Within r²SCAN+rVV10, intermetallic Cu3PdNi4 (R-3m) (remark: doubtful: it includes the strain energy of another functional's geometry) is found to have an excess enthalpy over a mechanical mixture of R-3m PdNi and R-3m CuNi of 9.957 meV/atom. Within r²SCAN+rVV10, intermetallic CuPdNi2 (P2/m) (remark: doubtful: it includes the strain energy of another functional's geometry) is found to have an excess enthalpy over a mechanical mixture of R-3m PdNi and R-3m CuNi of 15.39 meV/atom.